- alpha-manganese(II) sulfate, spin polarization neglected: r2SCAN+rVV10 calculated band gap 0.00 eV
- Ge2NBr in Pmn2_1: HSE06@PBE calculated band gap 1.29 eV
- Mo3ReS7Te in Cm, +2.25% (100) biaxial strain: LDA calculated band gap 0.00 eV
- HfSi3O8 in Immm: PBEsol calculated band gap 3.53 eV
- TaNbMo3Mn in R3m: LDA calculated band gap 0.00 eV
- Hf2CN in R-3m, +1% (0001) biaxial strain: PBEsol calculated band gap 0.00 eV
- VWO5 in Pmn2_1, +2.4% (001) biaxial strain: PBEsol calculated band gap 0.00 eV
- PbSi4CGe4 in Imm2, +3% (001) biaxial strain: LAK calculated band gap 0.00 eV
- aluminium chloride (AlCl3) in C2/m, -2.4% (001) biaxial strain: HSE06@PBE calculated band gap 6.59 eV
- HfZr3O8 in Pmm2, -0.8% (100) biaxial strain: optB88-vdW calculated band gap 4.12 eV
- SmCo2Ge2 in I4/mmm, -2.4% biaxial strain in the (001) plane: PBEsol calculated band gap 0.00 eV
- MnZnSe2 in P3m1, -1.6% biaxial strain in the (11-20) plane: AM05 calculated band gap 0.37 eV